DFT results

Formula	Symmetry	Functional	Remark	Energy of mixing from Sb2AsTe2 and Sb2AsSe2 in the C2/m structure [meV/atom]
Sb2AsTeSe	C2/m	vdW-DF2	doubtful: it includes the strain energy of another functional's geometry	13.14